First-principles data

Within rev-vdW-DF2, HfCu2Si2(100) surface (space group I4/mmm) (7.4-Å-thick slab) is found to have a work function of 4.86 eV.
Ag2Al(100) surface (space group C2/c) (7.1-Å-thick slab) was studied in HSE06 (remark: doubtful), where its work function equals 4.26 eV.
Within r2SCAN, Ag4Sn(110) surface (space group I4/m) (9.2-Å-thick slab) is found to have a work function of 3.86 eV.
A (100) film of Ta3V2C5 (thickness ≈ 9 Å, indexed as {211} in the underlying cubic cell, Nb substituted for the outermost Ta) was studied in HSE06, where its work function equals 3.99 eV.
Within PBEsol, Fe4CoPt3(100) surface (space group I4/mmm) (9.4-Å-thick slab) is found to have a work function of 4.93 eV.
A (100) film of LaIrGeN (about 10 Å thick (on the ordered crystal's own axes), with Pd for the outermost Ir) was studied in r2SCAN, where its work function equals 2.90 eV.
Within r2SCAN, the (110) surface of Ta8Au (space group I4/mmm) (13.6 Å film) is found to have a work function of 4.79 eV.
Within r2SCAN, the (100) surface of La5PSe4 (space group I4/mmm) (8.5 Å film) is found to have a work function of 2.35 eV.
La2Ni2GeSi(11-20) surface (space group P-6m2) (8.1-Å-thick slab) was studied in r2SCAN, where its work function equals 3.57 eV.
Within HSE06, WMoCr(100) surface (space group P4/nmm) (9.1-Å-thick slab) is found to have a work function of 3.88 eV.
Within HISS, the (10-10) surface of TaNiGa (space group P-62m) (10.9 Å film) is found to have a work function of 4.36 eV.
Within PBEsol, the (11-20) surface of Mo2CrRuN4 (space group P3m1) (4.2 Å film) is found to have a work function of 4.28 eV.
Within r2SCAN, Ag7Cu2(100) surface (space group P-1) (9.6-Å-thick slab) (remark: doubtful: a label or description may not fit the structure that was computed) is found to have a work function of 4.08 eV.
Within BEEF-vdW, the (110) surface of La5AgIn4 (space group P4/mmm) (5.2 Å film) is found to have a work function of 2.97 eV.
Within HISS, the (11-20) surface of Mo2CSi (space group P-6m2) (7.4 Å film) is found to have a work function of 4.29 eV.
Within PBEsol, a (001) film of Hf2IrPd (~9 Å thick, indexed on the ordered crystal's axes, outermost Ir replaced by Ni) is found to have a work function of 3.95 eV.
A neutral S vacancy in a sheet of In2S2Se (35-atom cell) was studied in PBEsol (remark: doubtful), where its work function equals 5.22 eV.
The (001) surface of LaNiGe2 (space group Pnma) (10.5 Å film) was studied in r2SCAN, where its work function equals 3.77 eV.
Within HSE06+D3(BJ), a sheet of V2Te3 (space group C2/m) (1 monolayer) is found to have a work function of 4.69 eV.
Within HSE06, a (10-10) film of YRhZn (~12 Å thick, indexed on the ordered crystal's axes, outermost Rh replaced by Co) is found to have a work function of 3.00 eV.
Within HSE06, ScNi(110) surface (space group Pm-3m) (4.4-Å-thick slab) is found to have a work function of 3.15 eV.
Within r2SCAN+D3(BJ), the (001) surface of CsIF (space group I4/mmm) (10.5 Å film) is found to have a work function of 6.30 eV.
The (100) surface of LaSe2 (space group Immm) (6.4 Å film) was studied in LDA, where its work function equals 4.42 eV.
Within r2SCAN+rVV10, a sheet of TaMoS2Te2 (space group Pm) (thickness of 2 layers) (remark: doubtful) is found to have a work function of 5.18 eV.
Within EV93, the (11-20) surface of SrCu2Sn (space group P63/mmc) (8.8 Å film) is found to have a work function of 3.18 eV.
Within HSE06, the (100) surface of ZrCoBC (space group P4/nmm) (10.1 Å film) is found to have a work function of 4.32 eV.
Within r2SCAN, NiTi(100) surface (space group Pnma) (10.2-Å-thick slab) is found to have a work function of 3.20 eV.
Within r2SCAN, a (010) film of Ag3O4 (thickness ~9 Å, N replacing the outermost O atoms) is found to have a work function of 5.57 eV.
Sn2MnTe4(110) surface (space group C2/m) (11.7-Å-thick slab) was studied in LDA, where its work function equals 4.78 eV.
Ni3Sn2Sb(100) surface (space group Cmcm) (5.9-Å-thick slab) was studied in EV93, where its work function equals 3.87 eV.
YFeSi(100) surface (space group P4/nmm) (6.0-Å-thick slab) was studied in BEEF-vdW, where its work function equals 3.46 eV.
Within mTASK, SrAg3Ga2(100) surface (space group C2/m) (14.8-Å-thick slab) is found to have a work function of 2.65 eV.